First-principles data

Interstitial ruthenium in 2H-WS$_{2}$ [P6$_{3}$/mmc, hexagonal] was studied in HSE06, where its shortest Ru–S bond length, q = +2 equals 2.39 Å, its shortest Ru–S bond length, q = +1 equals 2.25 Å, its shortest Ru–S bond length, q = 0 equals 2.21 Å, its shortest Ru–S bond length, q = -1 equals 2.18 Å and its shortest Ru–S bond length, q = -2 equals 2.17 Å.
Within HSE06, ruthenium incorporated on the cadmium sublattice in zinc-blende CdS [F$\bar{4}$3m, cubic] is found to have a shortest Ru–S bond length, q = +2 of 2.24 Å, a displacement of Ru from the lattice site in charge state +2 of 0.03 Å, a shortest Ru–S bond length, q = 0 of 2.47 Å and a displacement of Ru from the lattice site in charge state 0 of 0.02 Å.
Interstitial ruthenium in molybdenite (MoS$_{2}$) [P6$_{3}$/mmc, hexagonal] was studied in r2SCAN+rVV10, where its shortest Ru–S bond length, q = +2 equals 2.38 Å.